r²SCAN+D3(BJ) gives triclinic C₂F₆Hg₂O₆S₂ (space group P1̄) (pressure: 1.5 GPa) (remark: doubtful) a hole effective mass mh* harmonically averaged over directions of 4.975 m_e.

BEEF-vdW gives NaHTe (space group P4/nmm) (remark: doubtful: it relaxed to a cell whose proportions differ from the given one's by over 8%) a hole effective mass mh* harmonically averaged over directions of 1.075 m_e, a Voigt–Reuss–Hill shear modulus of 3.13 GPa, an E_VRH of 7.89 GPa, an elastic constant C11 of 20.14 GPa and an elastic constant C12 of 4.28 GPa.

PBEsol+D3 gives tetragonal CHN (space group I4mm) (remark: doubtful) a hole effective mass mh* harmonically averaged over directions of 3.168 m_e.

HSE06+D3(BJ) gives orthorhombic C₄H₆I₂N₂Zn (space group Cmcm) (pressure: 8 GPa) (remark: doubtful) a hole effective mass mh* harmonically averaged over directions of 0.561 m_e.

r²SCAN+rVV10 predicts that tetragonal strontium calcium hafnium oxide SrCaHf₂O₆ (space group I4̄2m) has a hole effective mass mh* harmonically averaged over directions of 1.088 m_e.

DFT-LDA gives rhombohedral GeBr₃ (space group R3̄) a hole effective mass mh* harmonically averaged over directions of 1.319 m_e.

r²SCAN+D3(BJ) gives triclinic C₂H₈ClNOGe (space group P1̄) (pressure: 3 GPa) a hole effective mass mh* harmonically averaged over directions of 2.220 m_e.

v2-sregTM gives SOI2 (space group P21/m) (remark: doubtful) a hole effective mass mh* harmonically averaged over directions of 1.368 m_e.

rVV10 gives monoclinic CF₂OS (space group P2₁/c) (under biaxial strain of -2.25% in the (010) plane) (remark: doubtful) a hole effective mass mh* harmonically averaged over directions of 2.860 m_e.

DFT (PBEsol) gives B2PAs (space group R3m) (+2.4% biaxial strain in the (10-10) plane, other dimensions held) a hole effective mass mh* harmonically averaged over directions of 0.257 m_e, an energy difference ΔE with respect to the unstrained lattice of 17.38 meV/atom and an average in-plane stress (tensile positive) of 8.866 GPa.

DFT-LDA gives trigonal Ge₃Cl₂Br₄ (space group P3̄m1) (remark: doubtful) a hole effective mass mh* harmonically averaged over directions of 3.910 m_e.

HLE17 predicts that rhombohedral ZnAlSbSe (space group R3m) has a hole effective mass mh* harmonically averaged over directions of 0.254 m_e.

TASK gives AuHg2GaSe3S (space group Cm) a hole effective mass mh* harmonically averaged over directions of 0.156 m_e.

rVV10 gives orthorhombic C₂N₂S₂Se (space group Pnma) (pressure: 1 GPa) a hole effective mass mh* harmonically averaged over directions of 1.981 m_e.

GAM gives trigonal MgCd₅Se₂Te₄ (space group P3m1) a hole effective mass mh* harmonically averaged over directions of 0.208 m_e, a Voigt–Reuss–Hill shear modulus of 12.74 GPa, an E_VRH of 33.68 GPa, an elastic constant C11 of 49.39 GPa and an elastic constant C12 of 24.85 GPa.

AM05 predicts that orthorhombic lithium magnesium chloride Li₂MgCl₄ (space group Cmmm) (remark: doubtful) has a hole effective mass mh* harmonically averaged over directions of 1.596 m_e.

vdW-DF2 gives orthorhombic CO₂ (space group Pbcn) (pressure: 0.5 GPa) (remark: doubtful) a hole effective mass mh* harmonically averaged over directions of 2.879 m_e.

DFT (PBEsol) gives orthorhombic lanthanum fluoride LaF₃ (space group Pmmn) (remark: doubtful) a hole effective mass mh* harmonically averaged over directions of 2.094 m_e.

rSCAN predicts that rhombohedral CoRh₃Sb₄S₄ (space group R3) has a hole effective mass mh* harmonically averaged over directions of 0.429 m_e.

When unstrained GaN (wurtzite, P63mc) is measured, the hole mass is 0.8 m_e (approximate). mTASK predicts that zinc-blende GaN (space group F-43m) (-0.8% uniaxial strain along [110]) has a hole effective mass mh* harmonically averaged over directions of 0.375 m_e.

r²SCAN+D3(BJ) predicts that CBrAs (space group R3m) (-1.5% biaxial strain in the (0001) plane, other dimensions held) has a hole effective mass mh* harmonically averaged over directions of 1.015 m_e, an energy difference ΔE with respect to the unstrained lattice of 0.724 meV/atom and an average in-plane stress (tensile positive) of -0.272 GPa.

MGGAC gives chalcopyrite MgGeP₂ (under biaxial strain of +3% in the (001) plane) a hole effective mass mh* harmonically averaged over directions of 0.354 m_e and a median optical transition energy E_med of 5.309 eV.

vdW-DF-cx predicts that orthorhombic Cs₄F₃Br (space group Pmmm) (remark: doubtful) has a hole effective mass mh* harmonically averaged over directions of 0.959 m_e.

HSE06 hybrid DFT gives orthorhombic strontium tin oxide SrSnO₃ (space group Imma) (remark: doubtful) a hole effective mass mh* harmonically averaged over directions of 1.591 m_e.